Computed values

We ran DFT (r2SCAN) on cubic Ag2Cl4Zn in Fd-3m, cubic and found that its total magnetic moment per atom is 0.00 μB/atom.
We ran DFT (r2SCAN) on orthorhombic Co2OsSc12Si2Sn in Immm, orthorhombic (remark: the magnetic order is undecided) and found that its total magnetic moment per atom is 0.00 μB/atom.
We ran r2SCAN+rVV10 on tetragonal CuS2 in P-42_1m, tetragonal and found that its total magnetic moment per atom is 0.00 μB/atom.
We ran r2SCAN+rVV10 on triclinic Cd8Hg2LiRuS12 in P1, triclinic and found that its total magnetic moment per atom is 0.00 μB/atom.
When W3CrNi4B4 in Pmn21 is calculated with DFT (r2SCAN) (remark: the magnetic order is undecided), the total magnetic moment per atom is 0.00 μB/atom.
We ran DFT (PBEsol) on hexagonal BC7Cs in P6_3/mmc, hexagonal and found that its total magnetic moment per atom is 0.00 μB/atom.
We ran DFT (r2SCAN) on orthorhombic O31Ti16 in Imm2, orthorhombic and found that its total magnetic moment per atom is 0.00 μB/atom.
We ran r2SCAN+rVV10 on orthorhombic ordered WSe0.5S1.5 in Pbcm, orthorhombic and found that its total magnetic moment per atom is 0.00 μB/atom.
When tetragonal GeO8Th3 in I-42m, tetragonal is calculated with hybrid DFT (HSE06), the total magnetic moment per atom is 0.00 μB/atom.
When orthorhombic AlCs2In2 in Immm, orthorhombic is calculated with r2SCAN+rVV10, the total magnetic moment per atom is 0.00 μB/atom.
When tetragonal ordered Ga0.375Al0.625Sb in P-4, tetragonal is calculated with r2SCAN+rVV10, the total magnetic moment per atom is 0.00 μB/atom.
When orthorhombic Al4Pd3 in Cmmm, orthorhombic is calculated with DFT (r2SCAN), the total magnetic moment per atom is 0.00 μB/atom.
When Rh4Al3Sn2 in I4/mmm is calculated with DFT (r2SCAN), the total magnetic moment per atom is 0.00 μB/atom.
We ran DFT (r2SCAN) on Cd2PCl in I-42d and found that its total magnetic moment per atom is 0.00 μB/atom.
When MgWN2 in P63/mmc is calculated with hybrid DFT (HSE06), the total magnetic moment per atom is 0.00 μB/atom.
When monoclinic Ac2O12Te3 in P2_1/c, monoclinic is calculated with hybrid DFT (HSE06), the total magnetic moment per atom is 0.00 μB/atom.